DFT results

crystal; method; remark; static dielectric constant κ of the film's parent bulk crystal perpendicular to the interface; bulk-crystal electronic permittivity of the film material in the film's out-of-plane direction
hexagonal BN(0001) on cubic TaN(100), which rearranged; r2SCAN+rVV10; this method missed its lab check; 3.34; 2.77
Pnma LaScO3(100) on Fm-3m Ir(100); r2SCAN+rVV10; this method missed its lab check; 28.2; 4.65
HfSiO4(101) on IrO2(100); r2SCAN+rVV10; this method missed its lab check; 11.4; 3.77
Mg(OH)2(0001) on ML MoTe2; r2SCAN+rVV10; this method missed its lab check; 4.10; 2.56
hexagonal BN(0001) on Cu(111); r2SCAN+rVV10; this method missed its lab check; 3.34; 2.77
cubic HfO2(111) (distorted by relaxation) on hexagonal Co(0001); r2SCAN+rVV10; this method missed its lab check; 31.9; 4.93
BaZrO3(100) (distorted by relaxation) on Pd(100); r2SCAN+rVV10; this method missed its lab check; 50.1; 4.51
P41212 SiO2(001) on Im-3m Mo(100); r2SCAN+rVV10; this method missed its lab check; 3.85; 2.24
monoclinic HfZrO4(10-2) on WN(0001); r2SCAN+rVV10; this method missed its lab check; 20.7; 4.86
Aea2 Si2CN4(100) on P63/mmc Co(10-11), which rearranged; r2SCAN+rVV10; this method missed its lab check; 5.17; 2.85
LaOF(001) on Rh(100); r2SCAN+rVV10; this method missed its lab check; 10.7; 3.15
LaOF(100) on Ta(110); r2SCAN+rVV10; this method missed its lab check; 14.9; 3.55
triclinic HfZrO4(101) on NiAl(110); r2SCAN+rVV10; this method missed its lab check; 17.3; 4.57
R-3c Al2O3(0001) on Fm-3m Ni(111); r2SCAN+rVV10; this method missed its lab check; 11.2; 3.08
Ta2O5(100) on Rh(111); r2SCAN+rVV10; this method missed its lab check; 28.0; 5.12
P-3m1 La2O3(0001) on Im-3m Fe(111); r2SCAN+rVV10; this method missed its lab check; 24.9; 4.42
SrF2(111) on NiAl(111); r2SCAN+rVV10; this method missed its lab check; 6.49; 2.18
tetragonal HfO2(001) (distorted by relaxation) on ZrN(100); r2SCAN+rVV10; this method missed its lab check; 16.9; 4.48
P42/mnm MgF2(100) on Fm-3m Cu(110); r2SCAN+rVV10; this method missed its lab check; 5.29; 1.96
trigonal SiO2(10-10) on Ir(111); r2SCAN+rVV10; this method missed its lab check; 4.51; 2.43
Zr3GeO8(001) on Mo(100); r2SCAN+rVV10; this method missed its lab check; 15.7; 4.56
Fm-3m HfO2(110), distorted by relaxation, on Pm-3m NiAl(110); r2SCAN+rVV10; this method missed its lab check; 31.9; 4.93
I-42m Zr3GeO8(101) on Fm-3m Pt(111); r2SCAN+rVV10; this method missed its lab check; 24.4; 4.86
ZnGa2O4(100) on Rh(100); r2SCAN+rVV10; this method missed its lab check; 10.5; 3.87
LaOCl(001) on Ti(10-10); r2SCAN+rVV10; this method missed its lab check; 10.5; 3.95
Pbam PbZrO3(001), distorted by relaxation, on I41/amd Mo2N(001); r2SCAN+rVV10; this method missed its lab check; 89.1; 5.72
TeO2(100) on Cu(111); r2SCAN+rVV10; this method missed its lab check; 21.1; 5.02
ZnGa2O4(110) on NiAl(110); r2SCAN+rVV10; this method missed its lab check; 10.5; 3.87
cubic ZrO2(111) (distorted by relaxation) on Mo2N(001); r2SCAN+rVV10; this method missed its lab check; 37.8; 5.33
monoclinic HfZrO4(001) on Cu(100); r2SCAN+rVV10; this method missed its lab check; 19.9; 4.82
BaF2(111) on Pd(111); r2SCAN+rVV10; this method missed its lab check; 7.33; 2.30